Formula  Space group  Method  Result  experiment
Mo₃S₄  R-3, #148  r²SCAN+rVV10  shear modulus G 31 GPa; elastic modulus 82 GPa  -
Bi2O3  P-421c  r²SCANh  ΔE_f -1.2 eV atom⁻¹  Bi2O3 (P21/c): formation enthalpy = -573.9 kJ/mol, or -1.19 eV/atom